Computed values

Formula; Symmetry; Method; Theoretical electronic band gap [eV]; experiment
monoclinic Ni₅O₆; C2/m; r2SCAN+U; 0.3; -
orthorhombic Sc₂S₃; Fddd; HSE06; 2.0; band gap = 2.8 eV